{"compound": "NiCoV2Si2", "space_group": "P-4m2", "system": "(001) in-plane biaxial strain of -1%", "method": "mBEEF", "remark": "doubtful", "total magnetic moment per atom [μB/atom]": 0.16}
{"compound": "Mo2NbSiC4", "space_group": "P3m1", "system": "P3m1 chemical order, 40% hetero-pairs", "method": "DFT (PBEsol)", "DOS near E_F (about ±0.4 eV) [states/eV per atom]": 0.578, "ΔE relative to the P3m1 ordered structure (20% unlike pairs) [meV atom⁻¹]": 24.18}
{"compound": "Na2LaReN4", "space_group": "I-4", "method": "PET-OMat-S (machine-learned potential)", "bulk modulus B_0 [GPa]": 53}
{"compound": "Tl2PbCaSe2I2", "space_group": "R3m", "system": "in the unit cell of CaPbTl2Se2Br2", "method": "r2SCAN+rVV10", "mean nearest-neighbour distance [angstrom]": 3.030, "⟨d⟩ from the I site to its 3 NNs [angstrom]": 3.221}
{"compound": "YBiO4", "space_group": "I41/amd", "method": "r2SCAN meta-GGA", "volume per atom [Å3/atom]": 15.6}
{"compound": "AlScGa4Y2N8", "space_group": "Amm2", "system": "uniaxial strain ε = -2% along [001]", "method": "PET-OMAD-S (machine-learned potential)", "volume per atom [Å3/atom]": 12.9}
{"compound": "Al7Ni3Pt2Co2", "space_group": "P4/mmm", "system": "(001) in-plane biaxial strain of +2%", "method": "DFT (PBEsol)", "total magnetic moment per atom [μB/atom]": 0.05}
{"compound": "half-Heusler PdErSb", "method": "PET-OMat-S (machine-learned potential)", "volume per atom [Å3/atom]": 23.5}